DFT results

We ran DFT-PBEsol on rhombohedral HgMgSeTe (R3m, #160) and found that its V/N is 24 A^3/atom. We ran DFT-PBEsol on Ag2SeBr6 (Fm-3m) and found that its V/N is 27 A^3/atom. We ran PET-MAD-S 1.6 (machine-learned potential) on NaCl-type CsI (-1.5% (001) biaxial strain) and found that its softest optical mode frequency at q = 0 (negative if unstable) is 60.05 cm-1. We ran DFT-PBEsol on trigonal ordered Cd0.5Zn0.5O (P3m1, #156) (P = 10 GPa) and found that its a is 3.265 Å, its unit cell dimension c is 16.74 Å, its crystal density is 6.762 g/cc, its mean NN distance is 1.998 Å, its minimum first-shell coordination distance d_min of Zn is 1.894 Å and its longest Zn bond length in the first coordination shell is 1.972 Å. When a sheet of Sb2S3 (+0.75% biaxial strain in its plane) is calculated with HSE06@PBE, the calculated VBM–CBM gap is 1.7 eV. We ran DFT (LDA) on Ge4SSe2Te (Pm) (remark: doubtful) and found that its effective mass of electrons is 0.24 m₀. When monoclinic LiAlO2 (C2/m, #12) (constrained to the LiCrO2 lattice) is calculated with DFT-PBEsol, the mean NN distance is 1.967 Å and the ⟨dNN⟩ (Al site, 6-fold coordination) is 1.938 Å. When cotunnite HfO2 (Pnma) is calculated with DFT (r2SCAN), the longest O bond length in the first coordination shell is 2.266 Å. When orthorhombic Ti4VCN4 (Immm, #71) is calculated with DFT-PBE, the density of states within about 0.2 eV of the Fermi energy is 0.476 states/eV per atom. We ran PET-OMAD-S (machine-learned potential) on trigonal MgZn2O3 (P3m1, #156) (+1.5% (0001) biaxial strain) and found that its E_strained − E_unstrained is 3.223 meV atom⁻¹ and its mean in-plane stress (negative in compression) is 2.857 GPa. When monoclinic ordered PtTe0.5Se1.5 (P2/m, #10) (+2% (001) biaxial strain, out-of-plane dimension fixed) is calculated with r2SCAN+D3(BJ), the E_strained − E_unstrained is 12.18 meV atom⁻¹ and the mean in-plane stress (negative in compression) is 4.319 GPa. When Nb2CAs MAX phase (-2.4% (0001) biaxial strain) is calculated with LDA+SOC, the density of states within about 0.2 eV of the Fermi energy is 0.388 states/eV per atom. When orthorhombic AuCuO4 (Amm2, #38) (P = 2 GPa) is calculated with PBE+D3(BJ), the V/N is 11 A^3/atom. When orthorhombic CuGaF4 (Cmmm, #65) is calculated with DFT (LDA) (remark: doubtful), the density of states within about 0.2 eV of the Fermi energy is 0.227 states/eV per atom. We ran MACE-MPA-0 (machine-learned potential) on t-ZrO2 (ε_[001] = -1.2%, uniaxial) and found that its softest optical mode frequency at q = 0 (negative if unstable) is 13.58 cm-1. We ran r2SCAN+rVV10 on Ge3BrI5 (P3m1) and found that its V/N is 35 A^3/atom.